Simulation summary

Q: What does r2SCAN give for YbCd2Sb2 (P-3m1)?
A: The shear modulus is 21 GPa and the Young's modulus is 55 GPa.